* Cu1 S3 Ta1 (Pnma), +0.5% biaxial strain in the (001) plane: DFT-r2SCAN maximum distance from S to its first-shell neighbors 2.749 Å, out-of-plane strain ε⊥ for the (001) orientation -0.574 %
* Cr2 S4 Ti1 (C2/m), +1% uniaxial strain along [001]: DFT-PBEsol maximum distance from S to its first-shell neighbors 2.455 Å, mean lateral strain ε_lat -0.252 %
* Pt1 S4 Sn1 (P2/m), +2% biaxial strain in the (001) plane: PBE+D3(BJ) maximum distance from S to its first-shell neighbors 2.593 Å, out-of-plane strain ε⊥ for the (001) orientation -0.780 %
* Ge2 S1 Se1 (Pmc2₁), +3% biaxial strain in the (001) plane: rev-vdW-DF2 maximum distance from S to its first-shell neighbors 2.519 Å, out-of-plane strain ε⊥ for the (001) orientation -1.407 %